First-principles data

Task: estimate the PBEsol result for WMoGeSi3 (space group #8) (+1.5% [100] uniaxial strain).
Answer: distance from Ge to its farthest first-shell neighbor 2.689 Å and average lateral strain -0.253 %